We ran GGA-PBEsol on TlCrVI6 (space group No. 149) and found that its lattice constant a is 7.098 Å, its lattice parameter c is 7.474 Å, its calculated density is 5.442 g/cm³, its mean nearest-neighbour distance is 2.803 Å and its shortest nearest-neighbor distance is 2.726 Å.
We ran r²SCAN on tin-site lead (3-fold site) in Y3Co2Sn3 (space group No. 2) (1 of 12 replaced) and found that its lattice constant a is 4.353 Å, its lattice parameter b is 5.047 Å, its lattice parameter c is 8.548 Å, its mean dopant–neighbour distance over the 3 closest atoms is 2.611 Å and its atomic volume change ΔΩ/Ω_0 is 0.427 %.
We ran r²SCAN on carbon-site nitrogen in Ti4In2CO (space group No. 164) (1 of 4 replaced) and found that its lattice constant a is 3.095 Å, its lattice parameter c is 14.08 Å, its mean dopant–neighbour distance over the 6 closest atoms is 2.097 Å and its atomic volume change ΔΩ/Ω_0 is -0.633 %.
We ran GGA-PBEsol on germanium-site iron in AgGeSiP3 (space group No. 8) (Fe doping level: 25%) and found that its lattice constant a is 12.59 Å, its lattice parameter b is 3.668 Å, its lattice parameter c is 5.592 Å, its mean dopant–neighbour distance over the 4 closest atoms is 2.113 Å and its atomic volume change ΔΩ/Ω_0 is -2.833 %.